crystal  symmetry  case  functional  remark  result
OSiZr3  No. 63  -  HSE12  -  theoretical electronic band gap 0.00 eV
MnNi2  No. 12  -  r2SCAN+rVV10  not the ground state  atomic volume 11.4 A^3/atom
W2IrNi  P4/mmm  -  PET-OMat-S (machine-learned potential)  -  lowest optical phonon frequency at Γ (imaginary shown as negative) 111.7 cm-1
B2 RuZr  No. 221  -  HSE06  -  D(E) averaged from about 0.4 eV below to about 0.4 eV above EF 0.204 states/eV per atom; highest Gamma-point phonon wavenumber of the calculated cell 232.3 cm-1
Ti3Nb2Pd  P4/mmm  -  LDA (VWN)  -  D(E) averaged from about 0.4 eV below to about 0.4 eV above EF 1.238 states/eV per atom
Br3ClS4Ti2  No. 1  -  LDA  -  heat of formation -1.42 eV per atom
AgAlSe2  P42/m  -  r2SCAN+D3(BJ)  doubtful: it includes the strain energy of another functional's geometry  heat of formation -0.61 eV per atom
Na2MoO2S2  C2/c  -  HSE06  doubtful: it relaxed to a cell whose proportions differ from the given one's by over 8%  theoretical Eg (direct) 3.013 eV
Ti4GePN2  P-6m2  -  r2SCAN-L  -  atomic volume 12.5 A^3/atom
Al6C3S2Te  No. 5  -  HSE06  -  theoretical electronic band gap 0.59 eV
Ge5SSe2Te2  No. 166  -  r2SCAN  -  atomic volume 23.4 A^3/atom
MgSe2Zn  No. 160  -  PBEsol  -  hole conductivity effective mass (directional harmonic mean) 0.310 m₀; Hill shear modulus 19.87 GPa; VRH Young's modulus 53.20 GPa; C11 87.04 GPa; C12 40.34 GPa
Ta3MoW2B6  C2  -  PET-OMat-S (machine-learned potential)  -  heat of formation -0.63 eV per atom
CuPtSn2Sr  No. 119  -  r2SCAN  -  D(E) averaged from about 0.2 eV below to about 0.2 eV above EF 0.444 states/eV per atom; free-carrier plasma energy averaged over all directions 5.440 eV; ωp (basal plane) 5.375 eV; c-axis Drude plasma frequency 5.566 eV; (ρλ)_avg over directions 13.41 10⁻¹⁶ Ω m²; in-plane ρλ product 12.87 10⁻¹⁶ Ω m²
Ga4V2Zn  No. 139  -  HSE06  doubtful: the cell is unstable against strain in DFT  C11 79.92 GPa; C12 160.1 GPa; C13 61.66 GPa; C33 242.5 GPa; C44 45.76 GPa
SrHgSi  P63/mmc  -  rev-vdW-DF2  -  atomic volume 26.3 A^3/atom
InPd  No. 194  -  WC  -  lowest optical phonon frequency at Γ (imaginary shown as negative) 125.8 cm-1
IrRh2Sb  No. 139  on the lattice of Rh2CoSb  HSE06  doubtful: the k-mesh, or the interpolation on it, may be too coarse; without LO-TO splitting  highest Γ-point phonon frequency 199 cm-1
CCo2RuSc  No. 123  -2% biaxial strain in the (001) plane  PBEsol  -  magnetic moment 0.18 μB/atom
Rb4SSe  R-3m  -  EV93  doubtful  hole conductivity effective mass (directional harmonic mean) 3.054 m₀
L10 PtV  -  +4.5% biaxial strain in the (100) plane  MEAM (force field)  -  elastic strain energy 79.99 meV atom⁻¹; ⟨σ∥⟩ (tension positive) 17.41 GPa
Ca4Ge3Mg4Sn  No. 107  -  r2SCAN  -  atomic volume 24.6 A^3/atom
F4NaSc  No. 123  -  PBEsol  -  effective mass of electrons 2.98 m₀
Nb2PtSi2  Immm  -  PBEsol  without LO-TO splitting  highest Γ-point phonon frequency 516 cm-1